Formula	Functional	Remark	Valence offset (film less substrate) [eV]	Conduction offset (film less substrate) [eV]
AgInSe₂ (103) (I4̄2d) covered by CuInTe₂ (103) (I4̄2d)	DFT-HSE06	not checked against measurements	0.73	0.67
Li₂AgSb (110) (F4̄3m) covered by CdS (112̄0) (P6₃mc)	r²SCAN+rVV10 with HSE06 band edges	-	-1.88	-0.35